SiH$_{4}$ on chlorinated monoclinic HfO$_{2}$(-111) with 2.3 terminal and 6.9 bridging Cl per nm², molecular adsorption, coverage 0.76 nm⁻² by r2SCAN+rVV10 -> deformation energy of the surface 0.00 eV, deformation energy of the adsorbate 0.00 eV, interaction energy of the deformed adsorbate and surface -0.18 eV, nonlocal dispersion term of the adsorption energy -0.13 eV, zero-point energy change on adsorption 0.03 eV, highest harmonic wavenumber of the adsorbate 2248 cm-1
H$_{2}$O adsorbed on H-terminated Si(110), with one H on each top Si atom, molecular adsorption, coverage 0.80 nm⁻² by r2SCAN+rVV10 -> deformation energy of the surface 0.01 eV, deformation energy of the adsorbate 0.00 eV, interaction energy of the deformed adsorbate and surface -0.15 eV, nonlocal dispersion term of the adsorption energy -0.06 eV, zero-point energy change on adsorption 0.03 eV, highest harmonic wavenumber of the adsorbate 3890 cm-1